Computed values

## SrPdSb (I41md), (100) surface, 11.2 Å film
r2SCAN+SOC results
remark: doubtful: it includes the strain energy of another functional's geometry
surface energy σ: 0.93 J m-2

## Ni2TiHfSi2 (#160), (11-20) face, film thickness 9.9 Å
HSE06 hybrid DFT results
remark: doubtful: it includes the strain energy of another functional's geometry
surface energy σ: 2.56 J m-2

## AlCaF6 (#225), (001) face, film thickness 4.0 Å
DFT (PBEsol) results
surface energy σ: 0.36 J m-2

## Pd4WV (#123), (110) face, film thickness 3.9 Å
HSE06 hybrid DFT results
remark: doubtful: it includes the strain energy of another functional's geometry
surface energy σ: 2.00 J m-2

## Sn5As4P (I4/mmm), (001) surface, 14.2 Å film
r2SCAN meta-GGA results
surface energy σ: 0.38 J m-2

## AuTlI6 (#12), (100) face, film thickness 7.2 Å
PET-MAD-S 1.6 (machine-learned potential) results
surface energy σ: 0.17 J m-2

## In2Al3P5 (R3m), (11-20) surface, 6.0 Å film
PET-OMAD-S (machine-learned potential) results
surface energy σ: 0.88 J m-2

## RhTi2Si2 (#127), (100) face, film thickness 9.1 Å
HSE06 hybrid DFT results
remark: doubtful: it includes the strain energy of another functional's geometry
surface energy σ: 2.50 J m-2

## Zn2CaRb2Se4 (#12), (010) face, film thickness 4.1 Å
BEEF-vdW results
remark: doubtful: it includes the strain energy of another functional's geometry
surface energy σ: 0.32 J m-2

## Cu2Hf (#191), (10-11) face, film thickness 11.2 Å
optB86b-vdW results
remark: doubtful: it includes the strain energy of another functional's geometry
surface energy σ: 1.93 J m-2

## SnBa2Ge (#38), (010) face, film thickness 5.2 Å
MACE-MPA-0 (machine-learned potential) results
surface energy σ: 0.46 J m-2

## Y4RhNi (C2/c), (001) surface, 5.0 Å film
PET-OMat-S (machine-learned potential) results
surface energy σ: 0.85 J m-2

## LiVF6 (C2/m), (010) surface, 10.8 Å film
HSE06 hybrid DFT results
surface energy σ: 0.14 J m-2

## Rh4Cr3Mo (#139), (100) face, film thickness 3.7 Å
DFT (PBEsol) results
remark: not the ground state
surface energy σ: 3.05 J m-2

## CoKCl3 (#194), (10-10) face, film thickness 17.7 Å
vdW-DF2 results
remark: doubtful: it includes the strain energy of another functional's geometry
surface energy σ: 0.22 J m-2

## Ga2Pt2SrBa (#164), (11-20) face, film thickness 6.5 Å
optB88-vdW results
remark: doubtful: it includes the strain energy of another functional's geometry
surface energy σ: 0.93 J m-2

## SnGeSeTe (#9), (010) face, film thickness 12.6 Å
DFT (PBEsol) results
surface energy σ: 0.28 J m-2

## AlNiPt2Co2 (#12), (010) face, film thickness 3.7 Å
DFT (PBEsol) results
surface energy σ: 2.35 J m-2

## Al2BAs3 (#44), (010) face, film thickness 11.4 Å
PET-OMat-S+D3(BJ) (machine-learned potential) results
surface energy σ: 1.18 J m-2

## ZnCuScMg (#216), (110) face, film thickness 4.5 Å
HSE06 hybrid DFT results
remark: doubtful: it includes the strain energy of another functional's geometry
surface energy σ: 1.20 J m-2

## Pd4Te (#114), (001) face, film thickness 11.5 Å
PET-OMat-S (machine-learned potential) results
surface energy σ: 0.91 J m-2

## FeRh4 (I4/mmm), (101) surface, 7.9 Å film
MACE-MPA-0 (machine-learned potential) results
remark: not the ground state
surface energy σ: 2.35 J m-2

## V2CGe (#160), (11-20) face, film thickness 4.4 Å
HSE06 hybrid DFT results
remark: doubtful: it includes the strain energy of another functional's geometry
surface energy σ: 2.53 J m-2

## Zn2MgSe3 (#119), (100) face, film thickness 6.1 Å
DFT (PBEsol) results
surface energy σ: 0.47 J m-2